First-principles data

Within DFT-PBE, BaPbTi$_{2}$O$_{6}$ (Pm) (biaxially strained by -1.5% in the (001) plane) is found to have a theoretical bandgap of 1.80 eV. A 2D slab of GeTe was studied in revPBE, where its theoretical bandgap equals 0.88 eV.